{"compound": "low-density amorphous structure of InGaZnO4 at 4.75 grams per cubic centimetre", "system": "In atom (bonded to 4 O; 3.15 Å from the defect) at an O vacancy holding one H (charge -1; as H on metal; the missing O was bonded to 1 In, 1 Ga and 2 Zn; nearest metals Zn at 1.7 Å, Ga at 2.0 Å, Zn at 2.3 Å, In at 2.5 Å and Zn at 3.2 Å)", "method": "r2SCAN meta-GGA", "remark": "not checked against measurements; a learned potential made the glass; it may ionize in a larger cell; metals trap two of the electrons, and in HSE06 such forms are almost never as stable as charge +1; without the cell's charged background, about 0.2 eV higher per unit of positive charge; with the core hole its sign may differ", "initial-state In 1s core-level shift (CLS) from the mean In binding energy in the defect-free film [eV]": 0.23, "initial-state ΔBE(In 1s) vs. the same atom without the defect [eV]": -0.25}